With DFT (r2SCAN), we obtain for a neutral Fe vacancy (V_Fe) in FeCoPt2 (#123) a total magnetic moment difference (cell with one vacancy minus perfect cell) of -3.32 μ_B.
With DFT (r2SCAN), we obtain for a neutral Cu vacancy (V_Cu) in Na2CuP (#63) a total magnetic moment difference (cell with one vacancy minus perfect cell) of 0.96 μ_B.
With DFT (r2SCAN), we obtain for a neutral Mg vacancy in MgTiSi2Te6 (R3) a total magnetic moment difference (cell with one vacancy minus perfect cell) of 0.00 μ_B.
Calculations on a neutral O vacancy (V_O) in W2Sb4O13 (#1) with r2SCAN+U yield a total magnetic moment difference (cell with one vacancy minus perfect cell) of 0.00 μ_B.
With r2SCAN+rVV10, we obtain for a neutral Cl vacancy (V_Cl) in KBa2NiCl3 (#123) a total magnetic moment difference (cell with one vacancy minus perfect cell) of 0.00 μ_B.
Calculations on a neutral Se vacancy in Sc2Se3 (R-3c) with r2SCAN+rVV10 yield a total magnetic moment difference (cell with one vacancy minus perfect cell) of 1.51 μ_B.
Calculations on a neutral Li vacancy in LiFeIr3Al (P3m1) with DFT (r2SCAN) yield a total magnetic moment difference (cell with one vacancy minus perfect cell) of 0.26 μ_B.
With DFT (r2SCAN), we obtain for a neutral O vacancy (V_O) in LaZn3AlTi3O12 (#148) a total magnetic moment difference (cell with one vacancy minus perfect cell) of 0.00 μ_B.